First-principles data

Calculations on Al4ZnGa in P4/mmm (on the lattice of Mg4ZnGa) with rev-vdW-DF2 yield an electronic density of states near the Fermi level (within about 0.2 eV) of 0.470 states/eV per atom.
Calculations on orthorhombic Nb$_{3}$Ru$_{6}$InGa$_{2}$ intermetallic in Immm, #71 with DFT-PBEsol yield an atomic volume of 14.8 Å³ per atom.
With DFT (r2SCAN), we obtain for rhombohedral RbMgN$_{3}$O$_{6}$ in R3, #146 (in the CsMgN$_{3}$O$_{6}$ lattice) a computed VBM–CBM gap of 3.18 eV.
With MACE-MPA-0 (machine-learned potential), we obtain for tetragonal Ag$_{2}$CuAsS$_{4}$ in I-4, #82 (remark: without LO-TO splitting) a highest-frequency Γ mode without LO–TO splitting of 309 cm^-1.